Si–O bond cleavage in Si(OH)$_3$-OGe(OH)$_3$, a cluster model of oxidized SiGe, via acidic hydrolysis with H$_3$O⁺ in aqueous solution, 3 further explicit waters, etchant at 1 mol/L, associative path; LC-ωPBE-D3(BJ)/SMD//B3LYP-D4 (remark: this method missed its lab check; probably too high, as the hydronium must stay beside the bond); Gibbs free energy of activation ΔG‡ at 25 °C for the greatest climb from the reactants or any previously reached minimum 88.0 kJ/mol; per-bond log10 TST rate (rate in s⁻¹) for 1 M etchant at T = 25 °C -2.6
splitting of Si(OH)F$_2$–CH$_3$ (a cluster mimicking low-k organosilica) at the Si–C bond by OH⁻ under aqueous conditions, 3 further explicit waters, etchant at 1 mol/L, associative path; DLPNO-CCSD(T)/CBS//B3LYP-D4 plus ωB97M-V/SMD solvation (remark: this method missed its lab check); Gibbs free energy of activation ΔG‡ at 25 °C for the greatest climb from the reactants or any previously reached minimum 155.6 kJ/mol; per-bond log10 TST rate (rate in s⁻¹) for 1 M etchant at T = 25 °C -14.5
the aqueous cleavage of the Si-N bond of Si(NH2)2F-NH2 (a cluster model of silicon nitride) by acid hydrolysis with H3O⁺, 3 further explicit waters, etchant at 1 mol/L, an alternative to the lowest path found, associative path; ωB97M-V/C-PCM//B3LYP-D4 (remark: this method missed its lab check; ωB97M-V's Si-N barriers are far below those from measured etch rates); Gibbs free energy of activation ΔG‡ at 25 °C for the greatest climb from the reactants or any previously reached minimum 48.1 kJ/mol
aq. HO$_2$⁻ oxidation of Si(SiH$_3$)$_2$(OH)-SiH$_3$ (Si-Si bond, Si cluster model), 6 further explicit waters, etchant at 1 mol/L, multistep oxidation; r2SCAN-D4/SMD//B3LYP-D4 (remark: this method missed its lab check); Gibbs free energy of activation ΔG‡ at 25 °C for the greatest climb from the reactants or any previously reached minimum 39.0 kJ/mol; per-bond log10 TST rate (rate in s⁻¹) for 1 M etchant at T = 25 °C 6.0
splitting by H$_3$PO$_4$, with water as the solvent, of the Si–O bond in the Si(SiH$_3$)$_3$-OH cluster used to model silicon, 3 further explicit waters, etchant at 1 mol/L, direct path with no adduct; LC-ωPBE-D3(BJ)/SMD//B3LYP-D4 (remark: this method missed its lab check); Gibbs free energy of activation ΔG‡ at 25 °C for the greatest climb from the reactants or any previously reached minimum 53.8 kJ/mol; per-bond log10 TST rate (rate in s⁻¹) for 1 M etchant at T = 25 °C 3.4
the aqueous cleavage of the Ge-Ge bond of GeH2(GeH3)-GeH3 (a cluster model of germanium) by HF with acetic acid, 3 further explicit waters, etchant at 1 mol/L, its parts already together, direct path with no adduct; PBE0-D3(BJ)/SMD//B3LYP-D4 (remark: this method missed its lab check; ωB97M-V's barriers for Ge and SiGe are far above those from measured etch rates); Gibbs free energy of activation ΔG‡ at 25 °C for the greatest climb from the reactants or any previously reached minimum 160.1 kJ/mol; log10 of the Eyring rate constant per bond (s⁻¹) at 25 °C and 1 M preassociated etchant -15.2
Ga–O bond cleavage in Ga(OH)F(H$_2$O)-OGa(OH)$_2$(H$_2$O) (a cluster model of Ga$_2$O$_3$) by OH⁻ in aqueous solution, 3 further explicit waters, etchant at 1 mol/L, hydrolysis; ωB97M-V/C-PCM//B3LYP-D4 (remark: this method missed its lab check; the metal has fewer neighbors than in many solids, so may react far more easily than its film; the metal may hold too few waters; ωB97M-V's barriers on metals are below measured ones; forms with a further bridge, which can be much lower, were left out); Gibbs free energy of activation ΔG‡ at 25 °C for the greatest climb from the reactants or any previously reached minimum 20.8 kJ/mol; per-bond log10 TST rate (rate in s⁻¹) for 1 M etchant at T = 25 °C 9.1
aqueous Sc-O scission with HCl as the etching species (Sc(OH)$_2$(H$_2$O)-OSc(OH)$_2$(H$_2$O) cluster for Sc$_2$O$_3$), 3 further explicit waters, etchant at 1 mol/L, its parts already together, a path on which the metal first binds the new group; PBE0-D3(BJ)/SMD//B3LYP-D4 (remark: this method missed its lab check; the metal has fewer neighbors than in many solids, so may react far more easily than its film; the metal may hold too few waters; ωB97M-V's barriers on metals are below measured ones; forms with a further bridge, which can be much lower, were left out); Gibbs free energy of activation ΔG‡ at 25 °C for the greatest climb from the reactants or any previously reached minimum 51.1 kJ/mol; log10 of the Eyring rate constant per bond (s⁻¹) at 25 °C and 1 M preassociated etchant 3.8